Calculated properties

surface reaction cyclo[CCHCHCHCH]* → CHCHCHCHC* over the Al/Ru-terminated (110) plane of RuAl
functional: RPBE//rev-vdW-DF2
remark: not checked against measurements
reaction energy with each species adsorbed separately: -0.33 eV

the reaction SiH3CH3* → CH3* + SiH3* on Ni/Si-terminated NiSi(111) precovered with 1.7 CH2CHCH2 per nm², 1.16 nm² cell
functional: optB88-vdW//rev-vdW-DF2
remark: not checked against measurements
reaction energy with each species adsorbed separately: -1.17 eV

dissociation of adsorbed CNH2 into CNH* and H* on Si-terminated Mo5Si3(110)
functional: optB88-vdW//rev-vdW-DF2
remark: not checked against measurements
reaction energy with each species adsorbed separately: 0.38 eV

surface reaction AlCl2* + NiCl2* ⟶ AlCl3* + NiCl* on the Al-terminated Ni2Al3(10-11) slab
functional: optB88-vdW//rev-vdW-DF2
remark: this method puts whole depositions too far uphill
reaction energy with each species adsorbed separately: -0.36 eV

reaction Ru(EtCp)2* + O* → Ru(EtCp)* + cyclo[C(CH2CH3)CHCH(O)CHCH]* on Ru(10-11)
functional: RPBE//rev-vdW-DF2
remark: this method puts whole depositions too far uphill
reaction energy with each species adsorbed separately: -1.13 eV

the reaction CH3N(CH3)CH2C(CH3)O* → CH3N(CH3)CHC(CH3)O* + H* on Al/Cu-terminated η2-CuAl(001) (axes b < c < a)
functional: rev-vdW-DF2
remark: not checked against measurements
reaction energy with each species adsorbed separately: 0.25 eV

HI* dissociation step to H* + I* on NiAl(110), Al/Ni termination, 7.5 I per nm² precoverage, 0.94 nm² cell
functional: r²SCAN+rVV10//rev-vdW-DF2
remark: not checked against measurements; the layer rearranges into a higher form than its reference, and a lower one may exist
reaction energy with each species adsorbed separately: -0.22 eV

reaction Hf(NH2)Cp2Cl2* → HfCp2Cl2* + NH2* on Hf/N-terminated HfN(100)
functional: r²SCAN+rVV10//rev-vdW-DF2
remark: this method puts whole depositions too far uphill; an adsorbate's ring lies on the surface, and has nearly left its metal
reaction energy with each species adsorbed separately: 1.00 eV